Computed values

* near-interface As vacancy at Al2O3 on cation-terminated In0.5Ga0.5As(001), 4.9 Å into the In0.5Ga0.5As from interface 1, the upper cation-terminated (001) face of In0.5Ga0.5As against Al2O3, at a site bonded to 2 Ga + 2 In: TASK (remark: one site in one model; one charge is only metastable; the defect moves or rebonds away from this site; the same calculation in HSE06 missed its lab check) -1/-3 trap level above the In0.5Ga0.5As valence band edge 1.00 eV
* amorphous gallium-zinc oxide (1:5 Ga:Zn), O atom (bonded to 4 Zn; 3.34 Å from the defect) at an O vacancy (charge +2; the missing O was bonded to 1 Ga and 3 Zn; nearest metals Zn at 1.8 Å, Zn at 2.1 Å, Zn at 2.3 Å, Ga at 2.5 Å and Zn at 3.2 Å): r2SCAN (remark: not checked against measurements; a learned potential made the glass; without the cell's charged background, about 0.2 eV higher per unit of positive charge; with the core hole its sign may differ) O 1s binding energy shift without final-state effects, relative to the O average in the defect-free film 0.00 eV, O 1s binding energy shift in the initial-state approximation, relative to the same atom without the defect -0.04 eV
* (100) surface of Si0.5Ge0.5 in the 2×1 reconstruction with one H at each end of every dimer, etch step (*Ge)(*Si)Ge(OH)2 + H2O(g) → (*Si)Ge(OH)3 + *GeH (H2O breaking the Ge-Ge back bond; once the site has reacted with 1 H2O), at the Ge that starts bonded to O at 1.79, O at 1.80, Si at 2.40 and Ge at 2.44 Å, whose 2.44 Å bond breaks, 1.22 nm² cell: r²SCAN+rVV10 (remark: not checked against measurements; one random arrangement of the alloy) ΔE_ads prior to reaction (< 0 when bound) -0.52 eV, reaction energy from separated reactants to product 0.23 eV
* amorphous indium-gallium oxide (2:1 In:Ga), O atom (neighbours Ga at 1.94 Å (which has 5 O), Ga at 2.09 Å (5 O), In at 2.17 Å (6 O), In at 2.22 Å (5 O)), defect-free, quenched sample 1, 1 eV broadening, energy scale calibrated to ZnO's measured peak: LAK with a full core hole on r²SCAN geometries (remark: such values missed their lab check; a learned potential made the glass) photon energy at which the O K-edge absorption cross section first reaches 0.25 Mb 532.43 eV, spectral centroid Ec of the oxygen K-edge absorption in the range 528 to 548 eV 538.70 eV, 1st peak energy in O K-XANES (of 3 peaks) 534.3 eV, O K-edge NEXAFS peak energy (2nd peak out of 3) 538.5 eV, energy of the 3rd of 3 absorption maxima at the oxygen K edge 541.2 eV
* bilayer of GaSe-type GaInS2 (S-In-Ga-S from the bottom) on GaSe in AbbA CaaC stacking, sites lettered from the bottom, anions in capitals, strained to a common lattice: HSE06-D3(BJ) on r²SCAN+rVV10 geometries (remark: not checked against measurements) potential step ΔV (upper minus lower vacuum) 372.1 mV
* NbSi2 [P6222], Pt on Nb's site: optB86b-vdW on r²SCAN geometries (remark: not checked against measurements) Pt impurity formation energy, referenced to bulk Pt and bulk Nb 1.70 eV
* zircon (ZrSiO4), P_Si-V_Zr, charge -3, atom: O with 1 Si at 1.59 Å and 1 Zr at 2.06 Å, 2.2 Å from the defect: r2SCAN ground-state partial charge on oxygen from Bader analysis -1.44 e, change in O Bader charge relative to the perfect crystal 0.04 e
* bare Co(0001), C atom (bonded to H and 2 C, and to Co of the surface; C-C 1.43 to 1.44 Å, C-surface Co 2.36 Å; one of 2 alike) of intact adsorbed PhSH, coverage 1.19 per nm²: r²SCAN ΔSCF on r²SCAN+rVV10 geometries (remark: not checked against measurements; at best metastable, as a reacted form is lower) core-level C 1s binding-energy shift (relative to C bonded to H and 2 C in gaseous PhSH, C-C 1.39 to 1.40 Å, after adding the adsorbate-free surface's work function) -0.41 eV, initial-state part of the C 1s shift (relative to C bonded to H and 2 C in gaseous PhSH, C-C 1.39 to 1.40 Å, after adding the adsorbate-free surface's work function) 2.40 eV, final-state (screening) part of the C 1s shift (relative to C bonded to H and 2 C in gaseous PhSH, C-C 1.39 to 1.40 Å, after adding the adsorbate-free surface's work function) -2.81 eV
* the reaction WOF4(g) + 2/3 CH3CH2OH(g) → W(s) + 1/3 CO2(g) + CO(g) + 4 HF(g): r²SCAN+rVV10//rev-vdW-DF2 (remark: this method missed its lab check, putting depositions too far uphill) ΔE_elec of reaction 4.70 eV, reaction free energy ΔG(T = 200 °C, pi = 1 bar for each gas) 2.10 eV, reaction free energy ΔG(T = 300 °C, pi = 1 bar for each gas) 1.60 eV, reaction free energy ΔG(T = 400 °C, pi = 1 bar for each gas) 1.10 eV
* cassiterite (SnO2), S_O defect, charge +1, spin 1/2, about C2v symmetry: DD-PBE0 on HSE06 geometries (remark: this charge is never the stable one) combined contribution of all oxygen atoms to the net spin magnetisation 0.24 electrons, combined contribution of all sulfur atoms to the net spin magnetisation 0.78 electrons, combined contribution of all tin atoms to the net spin magnetisation -0.02 electrons
* monoclinic ZrO2 [P21/c], N on O's site, on the O site with 3 Zr neighbours at a mean 2.09 Å, net spin 1 μB at charge +2 and 0 μB at charge +1, in a metastable form at charge +1: HISS (remark: it has rearranged away from the named sites; one charge is never the lowest (negative U); such values missed their lab check) vertical luminescence energy for conduction-band electron capture, initial defect charge +2 1.96 eV, E_abs for electron photoemission to the conduction band from q = +1 (vertical) 5.14 eV
* gaseous NiCl2(SMe2), name: dichloro(dimethyl sulfide)nickel: CCSD(T)//ωB97X-D3(BJ) (remark: not checked against measurements) ionization energy without geometry relaxation 9.55 eV, vertical electron affinity (VEA) 2.25 eV, electron affinity (adiabatic) 2.33 eV, anion vertical electron detachment energy (VEDE) 2.51 eV